Computed values

Within GGA-PBEsol, a (100) slab of rutile O₂Ti (P4₂/mnm, #136) (film thickness 11.5 Å) is found to have a mean nearest-neighbour distance of 1.876 angstrom, a z_max − z_min of the slab's atomic positions of 11.10 angstrom and a closest atom–atom distance of 1.838 angstrom.
Within GGA-PBEsol, a (001) slab of scheelite GeHfO₄ (film thickness 5.2 Å) is found to have a mean nearest-neighbour distance of 1.831 angstrom, a z_max − z_min of the slab's atomic positions of 4.339 angstrom and a closest atom–atom distance of 1.785 angstrom.
A sheet of 3R-MoSSe (R3m) (2 layers) was studied in PBE+D3(BJ), where its mean nearest-neighbour distance equals 2.446 angstrom, its height difference Δz between the highest and lowest atoms equals 9.407 angstrom and its mean spacing of neighbouring layers equals 6.165 angstrom.
The (100) surface of Mg5ZnO6 (C2/m) (12.8 Å film) was studied in GGA-PBE, where its mean nearest-neighbour distance equals 2.119 angstrom, its z_max − z_min of the slab's atomic positions equals 10.78 angstrom and its closest atom–atom distance equals 2.100 angstrom.
A film with its surfaces parallel to the (001) planes of hafnium tantalum carbide (HfTa₂C₃) (parent-cubic {110} orientation, thickness of about 10 Å, with replacement of the outermost tantalum by niobium) was studied in GGA-PBE, where its mean nearest-neighbour distance equals 2.214 angstrom, its height difference Δz between the highest and lowest atoms equals 8.076 angstrom and its nearest-neighbour distance from a substitution site to the rest of the slab equals 2.134 angstrom.
Within GGA-PBEsol, a (010) slab of AlAs₂In₂Sb (Imm2, #44) (film thickness 8.7 Å) is found to have a mean nearest-neighbour distance of 2.594 angstrom, a z_max − z_min of the slab's atomic positions of 7.152 angstrom and a closest atom–atom distance of 2.509 angstrom.
Within GGA-PBE, the (100) surface of SiO2 (I41/amd) (7.1 Å film) is found to have a mean nearest-neighbour distance of 1.708 angstrom, a z_max − z_min of the slab's atomic positions of 5.506 angstrom and a closest atom–atom distance of 1.634 angstrom.
The (010) surface of FeNiB2 (Pmc21) (11.8 Å film) was studied in GGA-PBE (remark: doubtful), where its mean nearest-neighbour distance equals 1.935 angstrom, its z_max − z_min of the slab's atomic positions equals 10.60 angstrom and its closest atom–atom distance equals 1.699 angstrom.
The (100) surface of SrSnP (P4/nmm) (8.6 Å film) was studied in GGA-PBEsol, where its mean nearest-neighbour distance equals 2.622 angstrom, its z_max − z_min of the slab's atomic positions equals 6.413 angstrom and its closest atom–atom distance equals 2.395 angstrom.
Within GGA-PBE, a (100) slab of W-Mo compound W₂Mo (C2/m, #12) (film thickness 9.5 Å) is found to have a mean nearest-neighbour distance of 2.670 angstrom, a z_max − z_min of the slab's atomic positions of 7.662 angstrom and a closest atom–atom distance of 2.647 angstrom.
Within GGA-PBE, a (112̄0) slab of strontium lead telluride (SrPbTe₂) (R3̄m, #166) (film thickness 4.7 Å) is found to have a mean nearest-neighbour distance of 3.072 angstrom, a z_max − z_min of the slab's atomic positions of 2.496 angstrom and a closest atom–atom distance of 3.023 angstrom.
Within GGA-PBEsol, the (110) surface of B2 YRh (Pm-3m) (7.2 Å film) is found to have a mean nearest-neighbour distance of 2.863 angstrom, a z_max − z_min of the slab's atomic positions of 4.897 angstrom and a closest atom–atom distance of 2.787 angstrom.
A (001) slab of Mo-Ni compound MoNi (P4/nmm, #129) (film thickness 10.9 Å) was studied in GGA-PBE, where its mean nearest-neighbour distance equals 2.511 angstrom, its z_max − z_min of the slab's atomic positions equals 9.211 angstrom and its closest atom–atom distance equals 2.448 angstrom.
A (0001) film of RbSn3 (about 8 Å thick, with Li for the outermost Rb) was studied in GGA-PBEsol, where its mean nearest-neighbour distance equals 2.940 angstrom, its height difference Δz between the highest and lowest atoms equals 4.231 angstrom and its nearest-neighbour distance from a substitution site to the rest of the slab equals 2.809 angstrom.
A (001) slab of rock-salt BaO (Fm3̄m, #225) (film thickness 13.7 Å) was studied in r²SCAN, where its mean nearest-neighbour distance equals 2.654 angstrom, its z_max − z_min of the slab's atomic positions equals 11.03 angstrom and its closest atom–atom distance equals 2.596 angstrom.
A (112̄0) slab of AlAsB₂P₂ (P3m1, #156) (film thickness 6.7 Å) was studied in GGA-PBEsol, where its mean nearest-neighbour distance equals 2.031 angstrom, its z_max − z_min of the slab's atomic positions equals 6.464 angstrom and its closest atom–atom distance equals 1.894 angstrom.